crystal & space group & case & theory & remark & result \\
\hline
zinc-blende GaAs & F-43m & Si on As's site next to a vacancy of Ga, charge -1, spin 1/2, about Cs symmetry & DD-PBE0 on HSE06 geometries & this charge is never the stable one & combined contribution of all arsenic atoms to the net spin magnetisation 0.83 electrons; combined contribution of all gallium atoms to the net spin magnetisation 0.17 electrons; combined contribution of all silicon atoms to the net spin magnetisation 0.00 electrons \\
rutile GeO₂ & - & complex of an As substitutional on Ge and a Si substitutional on Ge, defect charge 0, electron spin 1/2, point symmetry close to C_2v & r2SCAN on HSE06 geometries & this charge is never the stable one & combined contribution of all arsenic atoms to the net spin magnetisation 0.27 electrons; combined contribution of all germanium atoms to the net spin magnetisation 0.09 electrons; combined contribution of all oxygen atoms to the net spin magnetisation 0.63 electrons; combined contribution of all silicon atoms to the net spin magnetisation 0.01 electrons \\